First-principles data

According to DFT-r2SCAN, V_{Si}–Hᵢ in α-quartz silica (space group P3₂21) (charge -1, atom: O with 1 Si at 1.56 Å, 1.4 Å from the defect) has a Bader charge of O (ground state) of -1.53 e and a change in the Bader charge of O (from the perfect crystal) of 0.09 e.